{"formula": "SnGaCuS4", "sg": "No. 82", "case": "temperature: 300", "xc": "Boltzmann equation in r2SCAN", "mean phonon thermal conductivity at room temperature calculated with the r2SCAN functional [W/m-K]": 8.9, "lowest directional κL at room temperature (r2SCAN, phonon BTE) [W/m-K]": 7.89, "ratio of maximum to minimum directional lattice thermal conductivity at room temperature from the Boltzmann transport equation with the r2SCAN functional": 1.40, "mean relative phonon linewidth at room temperature (BTE, r2SCAN) [%]": 1.7, "fraction of the phonon thermal conductivity carried by interband tunneling at room temperature (r2SCAN BTE) [%]": 1}
{"formula": "TaLiO2", "sg": "No. 160", "case": "temperature: 300", "xc": "Boltzmann equation in r2SCAN", "mean phonon thermal conductivity at room temperature calculated with the r2SCAN functional [W/m-K]": 27.3}
{"formula": "IrSbS", "sg": "Pmn21", "case": "temperature: 300", "xc": "Boltzmann equation in r2SCAN", "mean phonon thermal conductivity at room temperature calculated with the r2SCAN functional [W/m-K]": 25.9}
{"formula": "FrB3O5", "sg": "No. 19", "case": "temperature: 300", "xc": "Boltzmann equation in r2SCAN", "mean phonon thermal conductivity at room temperature calculated with the r2SCAN functional [W/m-K]": 1.2, "lowest directional κL at room temperature (r2SCAN, phonon BTE) [W/m-K]": 0.85, "ratio of maximum to minimum directional lattice thermal conductivity at room temperature from the Boltzmann transport equation with the r2SCAN functional": 2.07, "mean relative phonon linewidth at room temperature (BTE, r2SCAN) [%]": 4.4, "fraction of the phonon thermal conductivity carried by interband tunneling at room temperature (r2SCAN BTE) [%]": 30}
{"formula": "PtSiS", "sg": "No. 29", "case": "temperature: 300", "xc": "Boltzmann equation in r2SCAN", "mean phonon thermal conductivity at room temperature calculated with the r2SCAN functional [W/m-K]": 34.7, "lowest directional κL at room temperature (r2SCAN, phonon BTE) [W/m-K]": 26.24, "ratio of maximum to minimum directional lattice thermal conductivity at room temperature from the Boltzmann transport equation with the r2SCAN functional": 1.54, "mean relative phonon linewidth at room temperature (BTE, r2SCAN) [%]": 0.2, "fraction of the phonon thermal conductivity carried by interband tunneling at room temperature (r2SCAN BTE) [%]": 0.0}
{"formula": "alpha-rhodium(III) oxide", "case": "temperature: 300", "xc": "Boltzmann equation in r2SCAN", "mean phonon thermal conductivity at room temperature calculated with the r2SCAN functional [W/m-K]": 66.2, "lowest directional κL at room temperature (r2SCAN, phonon BTE) [W/m-K]": 65.71, "ratio of maximum to minimum directional lattice thermal conductivity at room temperature from the Boltzmann transport equation with the r2SCAN functional": 1.02, "mean relative phonon linewidth at room temperature (BTE, r2SCAN) [%]": 0.4, "fraction of the phonon thermal conductivity carried by interband tunneling at room temperature (r2SCAN BTE) [%]": 0.0}
{"formula": "tetragonal sodium alanate", "case": "temperature: 300", "xc": "Boltzmann equation in r2SCAN", "mean phonon thermal conductivity at room temperature calculated with the r2SCAN functional [W/m-K]": 2.9, "lowest directional κL at room temperature (r2SCAN, phonon BTE) [W/m-K]": 2.44, "ratio of maximum to minimum directional lattice thermal conductivity at room temperature from the Boltzmann transport equation with the r2SCAN functional": 1.25, "mean relative phonon linewidth at room temperature (BTE, r2SCAN) [%]": 2.9, "fraction of the phonon thermal conductivity carried by interband tunneling at room temperature (r2SCAN BTE) [%]": 12}
{"formula": "alpha-Ga2O3", "sg": "R-3c", "case": "temperature: 300", "xc": "Boltzmann equation in r2SCAN", "mean phonon thermal conductivity at room temperature calculated with the r2SCAN functional [W/m-K]": 15.12, "experiment": "Ga2O3 (β, C2/m): thermal conductivity 21 W/(m K)"}